Calculated properties

* pristine monoclinic HfO2(-111) slab after swapping 1.5 O atoms per nm² for 2 Br atoms each, in-plane supercell area: 1.31 nm2: r2SCAN+rVV10 vacuum potential energy step change from the unmodified surface, relative to the deep-slab potential 0.69 eV
* initially clean Si(100)-p(2×2) with buckled dimers after adsorption of 13.5 Cl atoms per nm², in-plane supercell area: 1.18 nm2: HSE06//r2SCAN+rVV10 (remark: a rebuilt layer, which a real surface needn't reach; r2SCAN+rVV10 missed its lab check on level shifts) vacuum potential energy step change from the unmodified surface, relative to the deep-slab potential 0.80 eV